Within TASK, a regular Sn-Al bond with added H near the interface of amorphous Al2O3 on SnO(001) (in the SnO, 0.7 Å away from interface 1) (remark: one site in one model; the passivant doesn't stay bonded at the defect; the defect moves or rebonds away from this site; the same calculation in HSE06 missed its lab check) is found to have an ε(+1/-1) − E_VBM, SnO of 0.22 eV.